formula, symmetry, functional, reflectance at a wavelength of 450 nm [%], reflectance at a wavelength of 550 nm [%], reflectance at a wavelength of 633 nm [%], reflectance at a wavelength of 650 nm [%]
YScZr2, Amm2, DFT (r2SCAN), 60, 61, 59, 57